r2SCAN gives CoSc₃ [Pnma, #62] a mean Bader basin volume V_Bader of Sc of 14.9 Å3 and a mean Bader basin volume V_Bader of Co of 32.4 Å3. r²SCAN+U gives FeIrO₄ [I4₁md, #109] a bulk modulus divided by modulus of rigidity of 2.53, a longitudinal sound velocity of 6.49 km s⁻¹, a shear-wave speed c_s of 3.30 km s⁻¹, an average sound velocity of 3.70 km s⁻¹, a T_D of 502 K and a minimum phonon thermal conductivity of 1.5 W/m-K. r²SCAN+rVV10 predicts that C₁₁H₁₄BrKN₄O₂Pt [C2/m, #12] has a volume per atom of 10.6 A^3/atom. r2SCAN gives O₉P₂Ti₂ [C2/m, #12] a ΔE_f of -2.85 eV per atom. r2SCAN predicts that Y2Sc3S6 [C2/m] has a daylight transmission at 10 nm thickness of 86 %, a hyperbolic window width of 0.00 eV and an average interband ε₂ between 800 and 2500 nm of 8.6. r2SCAN predicts that PdPt₅Ti₂ [Pbam, #55] has a calculated E_g (with SOC) of 0.00 eV. r²SCAN+U predicts that F₆MnSn [R3̄, #148] has a m_e* (DOS) of 0.62 m0, a N_c at 300 K of 1.2e+19 cm⁻³, a separation between the lowest conduction band and the next one of the same spin of 1.47 eV, a hole effective mass m_p* of 3.7 m0, a density of states effective mass of holes of 5.6 m0 and a valence band effective density of states N_v at 300 K of 3.3e+20 cm⁻³. r2SCAN gives NaO₃RbSn [C2/c, #15] an oxygen 2p occupation number per atom of 5.1 and a centroid of the occupied O 2p PDOS (E_VBM = 0) of -1.54 eV.